Simulation summary

| compound | space group | theory | density [g/cm³] | mean distance to the nearest neighbour [Å] | lattice constant a [Å] | mean distance from the P site to its 4 nearest neighbours [Å] |
|---|---|---|---|---|---|---|
| Ga4 N3 P1 | P-43m, cubic | PBE | 5.289 | 2.056 | 4.798 | 2.236 |